First-principles data

| crystal | space group | theory | remark | result |
|---|---|---|---|---|
| IrPt5Ti6 | C2/m, No. 12 | r2SCAN | - | maximum ρλ over the transport axes 14.9 ×10⁻¹⁶ Ω m² |
| Ba6Si2Bi | Immm | r2SCAN | - | density of states at the Fermi energy 0.27 per eV per atom |
| RbVF3 | Pm-3m | r2SCAN+U | - | 4p-projected electron count per Rb site in the occupied bands 6.0; barycentre of the filled part of the Rb 4p band referenced to the valence band edge E_v -11.25 eV; 3d-projected electron count per V site in the occupied bands 3.4; barycentre of the filled part of the V 3d band referenced to the valence band edge E_v -0.78 eV; 2p-projected electron count per F site in the occupied bands 5.7; barycentre of the filled part of the F 2p band referenced to the valence band edge E_v -5.92 eV |
| Ag2Fr2Te4Zr | C222, No. 21 | HSE06 | - | calculated minimum direct energy gap 2.35 eV; calculated SOC-corrected band gap 2.02 eV; calculated direct band gap with SOC 2.32 eV |
| Al2AuSr | Cmcm, No. 63 | r2SCAN | - | reflection dip wavelength λ_dip 500 nm; reflectance at the dip 48 % |
| Ga3InMg2 | C2/c, No. 15 | r2SCAN | - | maximum ρλ over the transport axes 11.0 ×10⁻¹⁶ Ω m² |
| BaBiLaO6Sr | P-1, No. 2 | r2SCAN | - | electron band mass 0.61 m_0 |
| guanine (C5H5N5O) | - | HSE06 | - | calculated band-gap energy 3.92 eV |
| N4NpSm3 | P2/c, No. 13 | r2SCAN | - | atomic volume 15.8 Å³/atom |
| Ca2Mg3Ga2 | C2/m | r2SCAN | metallic, and in good metals electrons carry most of the heat | K/μ 1.66; longitudinal sound velocity 5.04 km/s; shear wave velocity 2.91 km/s; average sound speed v_avg 3.23 km/s; Debye temperature (Θ_D) 332 K; glass limit of κ_lat 0.72 W m⁻¹ K⁻¹ |
| YSc2Ir9 | R-3m | r2SCAN | - | average net Bader charge per Y atom 1.85 e; average net Bader charge per Sc atom 1.71 e; average net Bader charge per Ir atom -0.59 e |
| Al2GaO12P3 | C2, No. 5 | r2SCAN | - | elastic stiffness constant C46 8.7 GPa |
| BaC2CsO6 | C2/c, No. 15 | r2SCAN | - | 2p-projected electron count per O site in the occupied bands 4.8; E_F-referenced center of mass of the occupied O 2p partial DOS -3.14 eV |
| Br8Cs6Sr | R-3, No. 148 | r2SCAN+rVV10 | - | splitting of the top two valence bands 0.00 eV |
| Cu4La3Mg4 | Immm, No. 71 | r2SCAN | - | interband part of Im ε(ω) at a photon energy of 0.5 eV 91; interband part of Im ε(ω) at a photon energy of 0.75 eV 58; interband part of Im ε(ω) at a photon energy of 1 eV 42; interband part of Im ε(ω) at a photon energy of 1.25 eV 33; interband part of Im ε(ω) at a photon energy of 1.5 eV 24; interband part of Im ε(ω) at a photon energy of 2 eV 17 |
| K2MgPa2Se6 | C2/m, No. 12 | r2SCAN+rVV10 | - | electric field gradient V_zz at K -1.42 ×10²¹ V/m²; EFG asymmetry parameter η at the K site 0.04; magnitude of the K quadrupole coupling constant 2.08 MHz; highest ν_NQR(K) 1.04 MHz; electric field gradient V_zz at Mg -0.37 ×10²¹ V/m²; EFG asymmetry parameter η at the Mg site 0.18 |
| Ba12Pd5Pt | C2/m, No. 12 | r2SCAN+rVV10 | - | density of states at the Fermi level with spin-orbit coupling 0.45 per eV per atom |
| Y2Ta2C3 | C2/m | r2SCAN | - | Re ε_r at 633 nm wavelength 6.1; imaginary permittivity ε″ at 633 nm 14 |
| In5MgSc2 | Amm2, No. 38 | r2SCAN | - | interband part of Im ε(ω) at a photon energy of 0.5 eV 57; interband part of Im ε(ω) at a photon energy of 0.75 eV 60; interband part of Im ε(ω) at a photon energy of 1 eV 60; interband part of Im ε(ω) at a photon energy of 1.25 eV 47; interband part of Im ε(ω) at a photon energy of 1.5 eV 35; interband part of Im ε(ω) at a photon energy of 2 eV 27 |
| NpS3 | P21/m | r2SCAN+rVV10 | - | formation energy per atom -1.42 eV atom⁻¹ |
| BiO4Sc | Cmmm, No. 65 | r2SCAN | - | splitting of the top two valence bands 0.51 eV |
| La3Cu2Al4 | C2/m | r2SCAN | - | calculated band-gap energy 0.00 eV |
| Cl2I4K2Tc | C2/m, No. 12 | r2SCAN+rVV10 | - | shortest Tc–Cl bond length 2.36 Å; shortest Tc–I bond length 2.74 Å; shortest K–Cl bond length 3.20 Å |
| GeNa3S3 | P2_1/c, No. 14 | r2SCAN | - | 4s-projected electron count per Ge site in the occupied bands 1.2; barycentre of the filled part of the Ge 4s band referenced to the valence band edge E_v -9.39 eV; 4p-projected electron count per Ge site in the occupied bands 2.4; 3p-projected electron count per S site in the occupied bands 5.0; barycentre of the filled part of the S 3p band referenced to the valence band edge E_v -1.81 eV |
| CoHf2N4Sr | Cmcm, No. 63 | r2SCAN shifted to the HSE06 gap | - | real part of the refractive index for E ∥ a at 589 nm 3.30; n_b(589 nm) 3.00; refractive index along the c axis at 589 nm 3.19 |
| Cu3Pt3Te8 | R-3m, No. 166 | r2SCAN+rVV10 | - | mean Cu Bader volume 15.8 Å^3; mean Pt Bader volume 20.4 Å^3; mean Te Bader volume 29.1 Å^3 |
| Sr2GeO4 | P21/c | r2SCAN | - | electric field gradient V_zz at Ge 3.64 ×10²¹ V/m²; EFG asymmetry parameter η at the Ge site 0.60; magnitude of the Ge quadrupole coupling constant 17.3 MHz; highest ν_NQR(Ge) 2.79 MHz |
| C8H5NO5 | P2_1/c, No. 14 | r2SCAN+rVV10 | - | average net Bader charge per C atom 0.43 e; average net Bader charge per H atom 0.13 e; average net Bader charge per O atom -0.88 e; average net Bader charge per N atom 0.35 e |
| quadruple perovskite YCu3Fe4O12 | Im-3 | HSE06 | - | magnitude of the largest Fe magnetic moment within atomic spheres 3.97 Bohr magnetons |
| Cu7Ga3La2 | P2/m, No. 10 | r2SCAN | - | elastic stiffness constant C11 155 GPa; elastic stiffness constant C12 80.1 GPa; elastic stiffness constant C13 71.1 GPa; elastic stiffness constant C22 179 GPa; elastic stiffness constant C23 69.6 GPa; elastic stiffness constant C33 162 GPa |
| N8Nb3Sc3Ti | R-3m, No. 166 | r2SCAN | - | average interband ε₂ between 800 and 2500 nm 9.1 |
| Cl6NbRb2 | I4/mmm, No. 139 | r2SCAN+rVV10 | - | band gap pressure coefficient -44.8 meV/GPa; calculated dE_g/d ln V 0.84 eV; calculated derivative of the smallest direct gap with respect to ln V 0.84 eV; logarithmic volume derivative of the magnetic moment 0.08; bulk modulus (K) 18.7 GPa |